Computed values

| Formula | Space group | Theory | Net moment [μB per atom] |
|---|---|---|---|
| Eu3Sb4S9 | #62 | PBE0 | 1.3 |